Within r2SCAN+rVV10, Cd2SSe (space group P-4m2) is found to have an electron effective mass of 0.12 m_e.
trigonal Cl2KNa (space group P-3m1, #164) was studied in TASK, where its electron effective mass equals 0.49 m_e.
trigonal Ga3InSSe3 (space group P3m1, #156) (-1% (0001) biaxial strain) was studied in optB88-vdW, where its electron effective mass equals 0.12 m_e.
Within rSCAN, GeSi7 (space group Amm2) (+0.5% biaxial strain in the (100) plane) is found to have an electron effective mass of 0.33 m_e.